Formula, Space group, Case, Functional, Remark, Calculated band gap [eV], expt.
rhombohedral Ti3CrCuTe8, R3m, -, DFT (r2SCAN), -, 0.00, -
tetragonal RuNi2Al3 (1 0 1) surface, P4/mmm, t_film = 11.2 Å, hybrid DFT (HSE06), -, 0.00, -
orthorhombic Cd3S2Se (0 1 0) surface, Fdd2, t_film = 18.8 Å, DFT (PBEsol), -, 1.18, -
tetragonal CoPt2Pd (1 1 0) surface, P4/mmm, t_film = 7.6 Å, hybrid DFT (HSE06), -, 0.00, -
RbIF, I4/mmm, -, HISS+SOC, -, 2.71, -
trigonal CsInVCl6 (11-20) surface, P312, t_film = 9.8 Å, PBEsol+DMFT, not the ground state; doubtful: the result may owe much to the strain of another method's geometry, 1.04, -
cubic Ti3Sb, Pm-3m, -, PBEsol+DMFT, -, 0.00, "Ti3Sb (A15, Pm-3n): band gap 0 eV (a metal, no gap)"
monoclinic SiGe2N4 (0 1 0) surface, P21/m, t_film = 6.0 Å, DFT (PBEsol), -, 1.38, -
orthorhombic InAlAsSb (1 0 0) surface, Pmn21, t_film = 15.1 Å, HSE12, -, 1.78, -
V3Rh7, -, "slab model of the (100) surface, ~13 Å thick ({110} of the parent cubic lattice), outermost Rh replaced by Pt", hybrid DFT (HSE06), -, 0.00, -
hexagonal Sr6PtBi2 (10-10) surface, P-62m, t_film = 7.6 Å, optPBE-vdW, -, 0.00, -
MoPt2Si2Ge, -, "slab model of the (010) surface, slab thickness of about 9 Å, indexed in the ordered cell, Si atoms nearest the surface replaced with Sn", hybrid DFT (HSE06), -, 0.00, -
monoclinic MgPb6S7 (1 0 0) surface, C2/m, t_film = 12.9 Å, hybrid DFT (HSE06), -, 1.88, -
rhombohedral ZnHfN2 (11-20) surface, R-3m, t_film = 5.0 Å, vdW-DF3-opt1, -, 1.07, -
hexagonal Au3Ag3Al2 (10-10) surface, P-62m, t_film = 6.3 Å, hybrid DFT (HSE06), -, 0.00, -
tetragonal Zn2In3 (1 0 0) surface, P4/mbm, t_film = 14.4 Å, hybrid DFT (HSE06), -, 0.00, -
tetragonal Ba2Sr2P2O (1 0 0) surface, I4/mmm, t_film = 9.6 Å, DFT (r2SCAN), -, 0.94, -
stibnite Sb2S3, Pnma, "sheet, 1 layer", HSE06@PBE, -, 1.96, bulk Sb2S3 (Pnma): band gap 1.7 eV (0 K)
Be2ZnSe3, Cc, "(010) surface, 11.3 Å film", hybrid DFT (HSE06), -, 3.49, -
ScCr2Te4, C2/m, "(110) surface, 11.3 Å film", PBEsol+DMFT, -, 0.00, -
Lu3Ru2Ge3, Cmcm, -, HSE12s, -, 0.00, -
monoclinic InCu5, Pm, -, DFT (PBEsol), -, 0.00, -
tetragonal RhNi4 (0 0 1) surface, I4/mmm, t_film = 8.7 Å, DFT (r2SCAN), -, 0.00, -
MoAs2, C2/m, "(010) surface, 4.9 Å film", hybrid DFT (HSE06), -, 0.00, "bulk MoAs2 (C2/m): band gap 0 eV (a metal, no gap)"
MnFe2PdNi2, -, "(110) film, about 7 Å thick (on the ordered crystal's own axes)", hybrid DFT (HSE06), -, 0.00, -
tetragonal TaNb2As (1 0 0) surface, I-4, t_film = 10.3 Å, hybrid DFT (HSE06), -, 0.00, -
cubic TiMnIrZn (1 1 0) surface, F-43m, t_film = 8.5 Å, PBEsol+DMFT, -, 0.00, -
orthorhombic AuAg (1 1 0) surface, Pmma, t_film = 12.2 Å, r²SCAN+SOC, -, 0.00, -
Co2N, Pnnm, "(100) surface, 8.4 Å film", DFT (PBEsol), -, 0.00, -
TiBi2, -, "slab model of the (101) surface, approximately 9 Å thick, with Pb on the outermost Bi sites", hybrid DFT (HSE06), -, 0.00, -
Ni2AuGa, -, "slab model of the (100) surface, slab thickness of about 9 Å, indexed in the ordered cell, Ni atoms nearest the surface replaced with Pd", hybrid DFT (HSE06), -, 0.00, -
trigonal SrPtPoO6, P312, -, HISS, -, 3.26, -